First-principles data

a free-standing (110) film of 10 cation layers cut from rock salt (Fm-3m) GaN (2×2 cell, with 3 H2O taken up on each face per 50 Å² cell) was studied in r²SCAN on r²SCAN+rVV10 geometries (remark: not checked against measurements), where its relative energy of the parent bulk structure with respect to wurtzite (P63mc) equals 929.5 meV per cation.